Computed values

Compound & Space group & Case & Theory & Remark & Average defect scattering rate of 2 THz phonons from the force-constant difference alone [ns⁻¹] & Average defect scattering rate of 3 THz phonons from the force-constant difference alone [ns⁻¹] & Average defect scattering rate of 4 THz phonons from the force-constant difference alone [ns⁻¹] & Average defect scattering rate of 6 THz phonons from the force-constant difference alone [ns⁻¹] & Average defect scattering rate of 8 THz phonons from the force-constant difference alone [ns⁻¹] & Average defect scattering rate of 12 THz phonons from the force-constant difference alone [ns⁻¹] \\
\hline
4H-CSi & P6_3mc & lithium-on-silicon substitution, 4H polytype, quasi-cubic (k) Si site, neutral, 3 unpaired electrons, 1e20 defects/cm³ & HSE06 (partly with r2SCAN force constants) + T-matrix and Boltzmann transport & the same calculation in r2SCAN missed its lab check; leaves out scattering by the defect's spin or reorientation; the change in the bonds probably reaches beyond the atoms calculated; from a small supercell, whose images affect the defect strongly & 0.74 & 5.2 & 120 & 72 & 130 & 140 \\